Simulation summary

Task: estimate the PBEsol on r2SCAN geometries result for an Ag_Si center in titanium silicide Ti₅Si₃ (P6₃/mcm) (rich conditions defined by equilibrium with the elemental solids or by vacancy formation energies falling to zero, other intermetallic or compound phases disregarded) (remark: not checked against measurements).
Answer: defect formation energy of dissolved Ag, Ti-rich chemical potentials, bulk Ag reference 0.71 eV and defect formation energy of dissolved Ag, Si-rich chemical potentials, bulk Ag reference 2.94 eV